Calculated properties

## tetragonal Li2CuSiO4 in I-42m
DFT (r2SCAN) results
mean atomic volume: 10 Å^3/atom

## orthorhombic ThI3F in Cmc2_1
r²SCAN+rVV10 results
heat of formation: -2.1 eV atom⁻¹